DFT results

[the Boltzmann equation for a metal (r2SCAN, scaled by Ziman's formula, with PBEsol's spin-orbit correction)] MgCu2Sn in P63/mmc, spin-orbit: if heavy: phonon-limited resistivity at 77 K by Ziman's formula in r2SCAN, with any correction for spin-orbit coupling = 2.50 μΩ cm
[r2SCAN meta-GGA] Be3Ti2Si in R-3m: density = 3.62 g/cm³, energy above competing phases = 19 meV/atom, cohesive energy = 4.69 eV/atom, states at Fermi level = 0.34 per eV per atom
[HSE06 hybrid DFT] MgZn4InAlO8 in P21/c: calculated band gap = 3.0 eV
[r2SCAN+U] Be4Cu2O5 in C2: bulk modulus = 168 GPa
[r2SCAN meta-GGA] Sc4AsTe3 in Cmmm, (010)-oriented surface: surface energy = 0.5 J/m²
[r2SCAN+rVV10] TmOI in P4/nmm: density = 7.64 g/cm³, energy above competing phases = -123 meV/atom
[DFT-LDA] Li4Bi3 in Immm: density = 7.30 g/cm³, energy above competing phases = 34 meV/atom, states at Fermi level = 0.29 per eV per atom
[r2SCAN+rVV10] γ-MnS in P6_3mc: magnetic moment = 0.0 μB per atom
[r2SCAN+D4] Ag2Li4PoTe2 in P-3m1 (remark: with spin-orbit coupling): energy above competing phases = 78 meV/atom
[r2SCAN+rVV10] MgSe2 in Pnnm: bulk modulus = 56 GPa
[Meep, on r2SCAN with the gap of HSE06] PdMgCl4 in P-1: wire-grid extinction ratio at 193 nm = 17.9 dB, wire-grid transmittance at 193 nm = 37 %
[r2SCAN meta-GGA] MgCa3O in Pm-3m, (211)-oriented surface: surface energy = 0.7 J/m²
[r2SCAN+rVV10] SnNaCl3 in R3c, (01-12)-oriented surface: surface energy = 0.2 J/m²
[r2SCAN+rVV10] In2MgGeN4 in I-4, (110)-oriented surface: surface energy = 2.7 J/m²
[DFT (PBEsol)] NbSe2 in P6_3/mmc, wavelength: 633, thickness: 10: yellowness b* = -6, chroma C* = 6, share of sunlight that a flat surface absorbs = 64 %, transmittance of daylight through a film 10 nm thick = 40 %, width of the hyperbolic range of photon energy = 0.00 eV, contrast of the reflectance between polarisations at 633 nm = 2 points
[r2SCAN meta-GGA] Pt2SnO6 in P21/c, (11-1) surface: work function = 6.9 eV
[Boltzmann equation in r2SCAN] MgBe2Cl6 in I-42d: share of the lattice thermal conductivity that is tunnelling between modes at 300 K by the Boltzmann equation in r2SCAN = 20.13 %, ratio of the best direction's lattice thermal conductivity to the worst's at 300 K by the Boltzmann equation in r2SCAN = 1.12, lattice thermal conductivity in its worst direction at 300 K by the Boltzmann equation in r2SCAN = 1.13 W/(m K), mean width of the phonons, as a share of their frequency, at 300 K by the Boltzmann equation in r2SCAN = 3.00 %, mean lattice thermal conductivity in r2SCAN at 300 K = 1.22 W/(m K)
[r2SCAN+U] V2O5 in C2/m, temperature: 300: lattice thermal conductivity along c at 300 K by the Boltzmann equation in r2SCAN+U = 1.11 W/(m K); vs experiment: V2O5 (Pmmn): thermal conductivity 4.4 W/(m K) (298 K)
[r2SCAN+rVV10] Sn3Te2Se in Pnma, (100)-oriented surface: ionization energy = 4.4 eV
[rev-vdW-DF2] MgHf2N2S2 in R-3m: magnetic moment = 0.0 μB per atom
[Boltzmann equation in r2SCAN+rVV10] irarsite (IrAsS) in P2_13, temperature: 300: mean lattice thermal conductivity in r2SCAN with dispersion forces at 300 K = 39.2 W/(m K), lattice thermal conductivity in its worst direction at 300 K by the Boltzmann equation in r2SCAN = 39.17 W/(m K), ratio of the best direction's lattice thermal conductivity to the worst's at 300 K by the Boltzmann equation in r2SCAN = 1.00, mean width of the phonons, as a share of their frequency, at 300 K by the Boltzmann equation in r2SCAN = 0.19 %, share of the lattice thermal conductivity that is tunnelling between modes at 300 K by the Boltzmann equation in r2SCAN = 0.16 %
[r2SCAN meta-GGA] BiSn6Ir5 in I4mm: phonon-limited resistivity at 300 K = 66 μΩ cm
[r2SCAN+U] V2CaO5 in Pmmn: density = 3.69 g/cm³, energy above competing phases = -16 meV/atom
[r2SCAN+rVV10] SnCa2GeTe4 in Pm, ISPIN = 1: volume = 31 Å³ per atom